r2SCAN shifted to the HSE06 gap+SOC predicts that Cs3Pb2I2Cl5 in I4/mmm has a refractive index at 589 nm (across c) of 2.10 and a refractive index at 589 nm (along c) of 2.25.

r²SCAN predicts that Al1 Pt2 Rh1 Sn2 Y3 in Amm2, orthorhombic has a mean Bader basin volume (Y) of 14.9 Å³, a mean Bader basin volume (Rh) of 25.0 Å³, a mean Bader basin volume (Pt) of 29.5 Å³, a mean Bader basin volume (Al) of 11.2 Å³ and a mean Bader basin volume (Sn) of 23.6 Å³.